Simulation summary

Within r2SCAN on HSE06 geometries, the magnesium–zirconium complex (Mg_{Al}–Zr_{Al}) in α-aluminum oxide (R-3c, #167) (charge +1, spin 1/2, about C1 symmetry, nucleus: Al with 6 O at 1.81 to 2.01 Å, 1.84 Å from the atom with the most spin) (remark: the isotropic part lacks core polarization) is found to have an isotropic component of the aluminum-27 hyperfine interaction of -22.9 MHz and a ²⁷Al anisotropic hyperfine constant b (A∥ = a + 2b) of 0.63 MHz.

Within PBEsol on HSE06 geometries, the oxygen–silicon complex (O_{N}–Si_{Al}) in AlN (aluminum nitride) (charge +1, spin 1/2, about Cs symmetry, nucleus: Al with 4 N at 1.87 to 1.92 Å, 3.02 Å from the atom with the most spin, mean of 2 alike) (remark: this charge is never the stable one; the isotropic part lacks core polarization) is found to have an isotropic component of the aluminum-27 hyperfine interaction of 35.0 MHz and a ²⁷Al anisotropic hyperfine constant b (A∥ = a + 2b) of 1.70 MHz.